Calculated properties

## Sr$_{2}$SnF$_{6}$ in C2/m
PET-MAD corrected by r2SCAN+rVV10, by classical dynamics results
remark: the mean slope of a curved Arrhenius plot
activation energy of fluorine self-diffusion in the defect-free crystal from molecular dynamics with a DFT-corrected interatomic potential: 0.33 eV

## melilite-type Sr$_{2}$MgGe$_{2}$O$_{7}$
r2SCAN results
magnetization M: 0.0 Bohr magnetons per atom